Simulation summary

crystal & system & method & zero phonon line (hole capture at charge -1) [eV] & relaxation energy (hole capture at charge -1) [eV] & mean phonon energy (hole capture at charge -1) [meV] & lower bound on the Huang Rhys factor (hole capture at charge -1) & classical barrier to nonradiative capture (hole capture at charge -1) [eV] & emission peak if radiative (hole capture at charge -1) [eV] \\
\hline
hexagonal antiperovskite Ba3SbN & nitrogen-site carbon & r2SCAN+rVV10 with HSE06 band edges & 0.85 & 0.33 & 32 & 10.4 & 0.20 & 0.52 \\